First-principles data

DFT-r2SCAN predicts that LuMnRbTe3 [Cmcm] has a Neel temperature of 112 K, a mean field temperature of 227 K, a Curie Weiss temperature of -276 K, a magnon bandwidth of 27 meV, a fastest magnon speed of 18 km/s and a slowest magnon speed of 0.25 km/s.
DFT-r2SCAN gives F6PbPdRb2 [Fm-3m] a Neel temperature of 61 K, a mean field temperature of 84 K, a Curie Weiss temperature of -142 K and a magnon bandwidth of 29 meV.